V3Te2Se4 (space group Cm) (uniaxial [010] strain of -2%) was studied in optB88-vdW, where its calculated band-gap energy equals 0.00 eV.
Within r2SCAN meta-GGA, MoNb4 (space group R-3m) is found to have a D_calc of 8.900 g/cm³, an average distance from each atom to its closest neighbor of 2.791 Å, a lattice constant a of 4.590 Å, a c-axis length of 14.35 Å and an avg. 1NN shell distance (Nb site) of 2.947 Å.